DFT results

- Hg2Cd5Zn2Te3Se6 (P1), temperature: 300, carriers: electrons, doping: 19: r2SCAN meta-GGA AMSET peak σS² along the most favourable axis divided by σS² along the least favourable axis at equal n-type doping and 300 K 1.0, maximum n-type thermoelectric figure of merit at 300 K for an assumed κL 0.13, deformation potential Ξ of the conduction band 4.9 eV, clamped-ion permittivity ε∞ used for AMSET transport calculations 7.9
- Ag16Sn7MoSe8S15Cl (P1): r²SCAN+rVV10 mean atomic volume 25 Å³ per atom
- Ti4NbN5 (I4/mmm): r2SCAN meta-GGA ρ 6.03 g/cm^3, decomposition energy (negative if stable) 51 meV atom⁻¹, cohesive energy 6.68 eV atom⁻¹, electronic density of states at the Fermi level N(EF) 0.41 per eV per atom
- Ba40RuBi16O15 (I4mm): r²SCAN+rVV10 magnetization M 0.0 Bohr magnetons per atom
- CaLu2HfSe6 (C2): r2SCAN meta-GGA rigidity modulus 29 GPa, Young modulus 71 GPa
- PbZn16Hf15O48 (01-12) (R3): r2SCAN meta-GGA (remark: may be polar) E_surf 1.4 J/m²
- MgAuGa (F-43m): r2SCAN meta-GGA ρ 8.13 g/cm^3, cohesive energy 3.08 eV atom⁻¹, electronic density of states at the Fermi level N(EF) 0.373 per eV per atom
- Sc8ZrN9 (I4/mmm): r2SCAN meta-GGA ρ 4.66 g/cm^3, decomposition energy (negative if stable) -1 meV atom⁻¹, cohesive energy 6.68 eV atom⁻¹, electronic density of states at the Fermi level N(EF) 0.10 per eV per atom
- LiSn2O3(OH)3 (Cm), scheme: MBD-FI, parts: layers: HSE06+MBD-FI (on r²SCAN+rVV10's structures) (remark: unreliable with an alkali metal) E_exf (HSE06+MBD-FI) 88.7 meV/Å²
- Na3CuNb2Sb2O12 (P-1): r2SCAN meta-GGA rigidity modulus 30 GPa, Young modulus 81 GPa
- TaIr3Pd2 (P-3m1): r2SCAN meta-GGA mean atomic volume 15 Å³ per atom
- Ac3Te2Se2 (I213): r²SCAN+rVV10 rigidity modulus 21 GPa, Young modulus 56 GPa
- TiGeSe (P4/nmm): r²SCAN+rVV10 calculated band-gap energy 0.0 eV
- Ta3CoGe2C (Fd-3m): r2SCAN meta-GGA decomposition energy (negative if stable) 84 meV atom⁻¹, electronic density of states at the Fermi level N(EF) 0.46 per eV per atom
- Ti4Re2O (Fd-3m): r2SCAN meta-GGA mean atomic volume 14 Å³ per atom
- CsRbSiTe3 (P21/c): r²SCAN+rVV10 magnetization M 0.0 Bohr magnetons per atom